Simulation summary

La3CoZn in C2/m, #12; DFT-r2SCAN (remark: metallic, and in good metals electrons carry most of the heat); electronic thermal conductivity at 300 K from the Wiedemann–Franz law (PBEsol) 5.4 W/mK; B/G 2.63; longitudinal sound velocity 2.97 km s⁻¹; transverse sound velocity 1.49 km s⁻¹; average sound velocity 1.68 km s⁻¹; TD 167 K; minimum lattice thermal conductivity 0.37 W/mK